{"compound": "alpha-quartz SiO2", "space_group": "P3221", "system": "interstitial Si, charge +3, spin 1/2, about C1 symmetry, nucleus: O with 2 Si at 1.60 to 1.62 Å, 3.28 Å from the atom with the most spin", "method": "HSE", "remark": "this charge is never the stable one", "smallest-magnitude principal value of the ¹⁷O hyperfine tensor [MHz]": -4.52, "principal component of A(¹⁷O) with the second-largest magnitude [MHz]": -4.59, "¹⁷O A-tensor eigenvalue of largest magnitude [MHz]": -10.8, "core-polarization contribution to the ¹⁷O isotropic hyperfine coupling constant [MHz]": 1.34}
{"compound": "monoclinic hafnium(IV) oxide", "system": "complex of La substituting for Hf and the H interstitial, charge +1, spin 1/2, about C1 symmetry, nucleus: O with 2 Hf at 2.05 to 2.10 Å, 1 O at 2.09 Å and 1 La at 2.34 Å, with the most spin", "method": "HSE", "smallest-magnitude principal value of the ¹⁷O hyperfine tensor [MHz]": 21.0, "principal component of A(¹⁷O) with the second-largest magnitude [MHz]": 22.5, "¹⁷O A-tensor eigenvalue of largest magnitude [MHz]": -219, "core-polarization contribution to the ¹⁷O isotropic hyperfine coupling constant [MHz]": 68.9}